formula	case	theory	remark	min. nonbonded d(H···In), H in adsorbate, In in surface [angstrom]	largest change in d(C–H) from the free to the adsorbed molecule [angstrom]	maximum adsorption-induced C–C bond length change [angstrom]
adsorbed C2H6 on clean In0.5Ga0.5As(110)	coverage 0.69 per nm², intact	r²SCAN+rVV10	the alloy is an ordered stand-in	2.62	0.009	-0.002